DFT results

crystal & symmetry & functional & line resistivity at 8 nm linewidth and 300 K (square cross-section, r2SCAN) [μΩ-cm] \\
\hline
tetragonal Ru4Ti3Si & P4/mmm & r²SCAN & 57.3 \\
monoclinic In4Au3K & C2/m & r²SCAN & 31.8 \\
ZrIn & P4/mmm & r²SCAN & 19.1 \\
CuSbAs2 & Pmn21 & r²SCAN & 97.2 \\